AuCrS2 [R-3m]; DFT-PBEsol (remark: not the ground state; doubtful); N(E) within ~0.2 eV of E_F: 0.209 states/eV per atom; spin polarization near the Fermi level: 93.31 %